Calculated properties

Task: estimate the PBEsol ΔSCF on r2SCAN+rVV10 geometries result for a surface W atom (bonded to H and 10 W; level with the adsorbate-free surface's top heavy atom; one of 2 alike) beside the adsorbed product of the step B2H6 → H* + B2H5* (B2H6 dissociates at its B-H bond) on bare W(110) (coverage 0.88 per nm²) (remark: its lab check passed, but had no case like this; the product may have lower forms).
Answer: EB(W 4f7/2) (EF = 0, calibrated to one experimental line) 31.20 eV and XPS chemical shift of W 4f7/2 from the substrate component -0.19 eV

Task: estimate the r2SCAN ΔSCF result for a W atom (bonded to 10 W at 2.64 to 3.15 Å and 1 Hf at 3.18 Å; 3.8 Å from the defect's centre; in the electrode's outer plane) at C on O's site (1.4 Å outside the electrode's outer plane) in a stack of W(110)-electrode/monoclinic HfO2(010)/W(110)-electrode structure (remark: atoms' shifts narrowly missed their lab check; one small model of the interface; atoms move off their sites).
Answer: W 4f7/2 core-electron binding energy (CEBE) from the Fermi level, with one-line calibration to experiment 30.53 eV and W 4f core-level shift relative to the mean binding energy inside the defect-free electrode -0.50 eV

Q: What does PBEsol ΔSCF on r2SCAN+rVV10 geometries give for a W atom (in C8H19N2OW; bonded to 2 N and O, and to 2 O of the surface) of the adsorbed product of the step O-W(NtBu)2(NMe2)* + H2O → O-W(NtBu)2(OH)* + HNMe2 (earlier: W(NtBu)2(NMe2)2 binds at O-H and loses NMe2 as HNMe2) on hydroxylated (-111) surface of monoclinic HfO2 with 2.3 terminal and 2.3 bridging OH groups per nm² (adsorption density 0.76 nm⁻²) (remark: its lab check passed, but had no case like this; its calibration, in a metal, may not carry over; the product may have lower forms; less sure for a transition metal in a compound)?
A: The W 4f7/2 binding energy (referenced to the vacuum level of the adsorbate-free surface, calibrated to one measured line) is 38.79 eV.

Q: What does LAK ΔSCF on r2SCAN geometries give for a W atom (bonded to 1 O at 2.10 Å and 8 W at 2.62 to 3.15 Å; in the electrode's outer plane) in a stack of amorphous Al2O3 between W(110) electrodes (remark: atoms' shifts narrowly missed their lab check; one small model of the interface; the stack has a lower, rebuilt form)?
A: The W 4f7/2 core-electron binding energy (CEBE) from the Fermi level, with one-line calibration to experiment is 30.92 eV and the W 4f binding energy shift relative to the average peak position in the electrode interior is -0.26 eV.

Q: What does PBEsol ΔSCF on r2SCAN+rVV10 geometries give for a W atom (bonded to 6 C, and to 2 Co of the surface) of intact adsorbed W(CO)6 on pristine cobalt (0001) substrate (adsorption density 1.19 nm⁻²) (remark: its lab check passed, but had no case like this; its calibration, in a metal, may not carry over; at best metastable, as a reacted form is lower; less sure for a transition metal in a compound)?
A: The EB(W 4f7/2) (EF = 0, calibrated to one experimental line) is 31.13 eV.

Task: estimate the r2SCAN ΔSCF on r2SCAN+rVV10 geometries result for a W atom (in Cl3W; bonded to 3 Cl, and to 2 Si and 2 Ti of the surface) of reacted WCl6 (split into Cl3W (on Si and Ti) and 3 × Cl (on Ti)) on pristine (001) facet of C54-type TiSi2 (adsorption density 0.64 nm⁻²) (remark: its lab check passed, but had no case like this; the thin slab distorts; the surface is metastable, as it has a lower form; its calibration, in a metal, may not carry over; other products may be lower; less sure for a transition metal in a compound).
Answer: EB(W 4f7/2) (EF = 0, calibrated to one experimental line) 31.45 eV

Task: estimate the PBEsol ΔSCF on r2SCAN+rVV10 geometries result for a W atom (in C8H18N2W; bonded to 2 N, and to 2 O of the surface) of the adsorbed product of the step O-H* + O-W(NtBu)2(NMe2)* → (O)2W(NtBu)2* + HNMe2 (earlier: W(NtBu)2(NMe2)2 binds at O-H and loses NMe2 as HNMe2) on amorphous InGaZnO4 surface with OH at an areal density of 6.9 nm⁻² (adsorption density 0.86 nm⁻²) (remark: its lab check passed, but had no case like this; one small patch, and a learned potential made the glass; the surface is metastable, as it has a lower form; its calibration, in a metal, may not carry over; the product may have lower forms; less sure for a transition metal in a compound).
Answer: W 4f7/2 binding energy (referenced to the vacuum level of the adsorbate-free surface, calibrated to one measured line) 38.21 eV